Task: estimate the PBEsol+SOC result for GdAuOSe (P4/nmm).
Answer: total magnetic moment per atom 1.74 μB per atom

Q: What does GGA-PBEsol give for Pb4Zn3Te7 (#160)?
A: The V/N is 28.5 A^3/atom.

Task: estimate the PET-OMat-S (machine-learned potential) result for Hf4NbMoSe6Te6 (P1) (remark: doubtful: it includes the strain energy of another functional's geometry).
Answer: heat of formation -0.84 eV per atom

Q: What does HSE give for CaLiSb2 (#139)?
A: The calculated energy gap is 0.00 eV.

Q: What does r²SCAN give for B4N3As (#38)?
A: The heat of formation is -0.33 eV per atom.

Task: estimate the PBEsol+SOC result for Na2Mn3Cl8 (#166) (spins up-up-down).
Answer: maximum spin magnetic moment on a single atom 4.412 μB, maximum magnitude of the site-projected orbital moment 0.003 μB and energy relative to the ferromagnetically initialized state -13.72 meV per Mn atom

Q: What does MACE-MPA-0 (machine-learned potential) give for Sn2Si3 (Imma)?
A: The heat of formation is 0.15 eV per atom.

Task: estimate the EAM (force field) result for MoCo2Al (#225).
Answer: Hill shear modulus 34.35 GPa, aggregate Young's modulus Y (VRH) 95.12 GPa, stiffness matrix element C11 153.3 GPa, stiffness matrix element C12 129.4 GPa, stiffness matrix element C44 67.25 GPa and isotropic Poisson ratio (VRH) 0.385

Q: What does GGA-PBEsol give for NiVO4 (#13)?
A: The V/N is 9.1 A^3/atom.

Task: estimate the r²SCAN result for TiW3Co8 (#115).
Answer: total magnetic moment per atom 1.23 μB per atom

Task: estimate the HSE result for ZrCu2Pb (#194).
Answer: calculated energy gap 0.00 eV

Task: estimate the HSE result for In4BP5 (#160) (remark: doubtful).
Answer: calculated smallest valence-to-conduction band gap at the same k-point 0.372 eV

Task: estimate the PBEsol+DMFT result for Co2FeSi (#221).
Answer: largest paramagnetic-state d-shell local moment at long times 2.515 μB and maximum equal-time d-shell moment 2.742 μB

Q: What does MVS give for BiSbO4 (Cmc21)?
A: The calculated energy gap is 3.14 eV.

Task: estimate the DFT-LDA result for CaZn2O3 (#71).
Answer: calculated energy gap 1.53 eV

Q: What does MACE-MPA-0 (machine-learned potential) give for UMn2Ge2 (#139) (+3.6% biaxial strain in the (001) plane, other dimensions held)?
A: The E(ε) − E(0) is 32.94 meV atom⁻¹ and the direction-averaged in-plane stress σip (positive for tension) is 7.961 GPa.

Q: What does GGA-PBEsol give for KMgAsO4 (#82)?
A: The wavenumber of the lowest-lying optical phonon at the Brillouin zone centre (negative if imaginary) is 87.28 cm-1, the average high-frequency dielectric constant is 2.403, the orientationally averaged refractive index in the long-wavelength limit is 1.550 and the double refraction (ne − no) is -0.004.

Q: What does r²SCAN give for La4Cu4O4SSe3 (#99) (+1.6% uniaxial strain along [110], other dimensions held)?
A: The mean nearest-neighbor separation is 2.398 Å, the minimum distance from La to its nearest neighbors is 2.366 Å and the longest La bond length in the first coordination shell is 2.395 Å.

Q: What does HSE give for CuTi2Sb3 (#115)?
A: The calculated energy gap is 0.00 eV.

Q: What does evGW@r2SCAN give for PbSnS2 (#11)?
A: The calculated smallest valence-to-conduction band gap at the same k-point is 1.128 eV.

Task: estimate the r2SCAN+D3(BJ) result for COSe (#160) (on the lattice of COS).
Answer: bulk elastic modulus 13 GPa

Task: estimate the optPBE-vdW result for Cu2ZnGeS3Te (#39).
Answer: calculated energy gap 0.00 eV

Q: What does r²SCAN give for Cd2Hg3ZnS6 (#8) (at 8 GPa)?
A: The calculated energy gap is 0.93 eV.

Q: What does r²SCAN give for AgTiSnS4 (#74) (-2% uniaxial strain along [001])?
A: The longest Ag bond length in the first coordination shell is 2.519 Å and the ⟨ε⊥⟩ is 0.827 %.

Q: What does HSE give for Sr3WO6 (C2/m) (+2% biaxial strain in the (010) plane, other dimensions held)?
A: The calculated energy gap is 4.37 eV.

Task: estimate the HSE result for In5Al2Sb7 (I-4m2).
Answer: calculated smallest valence-to-conduction band gap at the same k-point 0.696 eV

Task: estimate the B1WC result for SrPbH2O2ClBr (#156).
Answer: calculated smallest valence-to-conduction band gap at the same k-point 4.748 eV

Q: What does RS-DDH give for Rb2SnCl4 (#12)?
A: The calculated smallest valence-to-conduction band gap at the same k-point is 4.854 eV.

Q: What does r2SCAN+SOC give for Zr3RuZn2 (#123) (remark: doubtful: the average over energy may be far from the value at the Fermi level itself, and can even change the other way)?
A: The average DOS within approximately ±0.4 eV of the Fermi level is 0.477 states/eV per atom.

Q: What does evGW0@r2SCAN give for TlSbF8 (#38)?
A: The calculated energy gap is 3.87 eV.

Task: estimate the GGA-PBEsol result for NaLi2Y3S6 (#12).
Answer: hole eff. mass (directional harmonic avg.) 0.875 m_0, Hill shear modulus 31.83 GPa, aggregate Young's modulus Y (VRH) 78.82 GPa, isotropic Poisson ratio (VRH) 0.238 and longitudinal sound velocity vl (polycrystalline) 5.261 km s⁻¹

Task: estimate the DFT-LDA result for Au2Ag2Sn3 (#38) (remark: doubtful: it includes the strain energy of another functional's geometry).
Answer: heat of formation 0.00 eV per atom